Simulation summary

crystal & space group & case & theory & remark & result \\
\hline
HfNiGeSi & Pmn2$_{1}$, orthorhombic & (010) biaxial strain, ε = -1.2% & AM05 & - & near-Fermi-level density of states (DOS, window half-width ≈ 0.2 eV) 0.286 states/eV per atom \\
AuCu$_{2}$AsSe$_{4}$ & P$\bar{4}$2m, tetragonal & - & PET-MAD-S 1.6 (machine-learned potential) & - & Hill shear modulus 15.06 GPa; Hill Young's modulus E$_{H}$ 41.95 GPa; elastic stiffness constant C$_{11}$ 81.88 GPa; elastic stiffness constant C$_{12}$ 60.40 GPa; elastic stiffness constant C$_{13}$ 56.86 GPa; elastic stiffness constant C$_{33}$ 76.88 GPa \\
cubic perovskite SrCoO3 & Pm-3m & -2.4% biaxial strain in the (001) plane, other dimensions held & PET-OMat-S (machine-learned potential) & - & energy difference ΔE with respect to the unstrained lattice 12.21 meV/atom; mean in-plane normal stress in the tension-positive convention -7.477 GPa \\
W2CrS6O3 & Cmmm & on the lattice of W2MoS6O3 & r2SCAN & doubtful & near-Fermi-level density of states (DOS, window half-width ≈ 0.4 eV) 0.643 states/eV per atom \\